DFT results

crystal, space group, case, theory, result
trigonal Co2NCl, P3m1, -, AM05, DOS within ~0.2 eV of E_F 1.091 states/eV per atom; mean Fermi speed 1.337 10⁵ m/s; spin polarisation near the Fermi level -37.82 %; largest single-site spin moment (m_max) 1.533 Bohr magnetons
monoclinic TaHf2VC2, Cm, -, DFT (PBEsol), DOS within ~0.2 eV of E_F 0.661 states/eV per atom
monoclinic Nb2V2CN3, Cm, uniaxially strained by -1% along [001], DFT (PBE), "DOS within ~0.2 eV of E_F 0.465 states/eV per atom; strain energy 1.177 meV/atom; uniaxial stress (+ tensile, − compressive) -3.800 GPa"
In2Te3, -, sheet, DFT (PBEsol), DOS within ~0.2 eV of E_F 0.392 states/eV per atom; mean 2D Young's modulus 51.10 N/m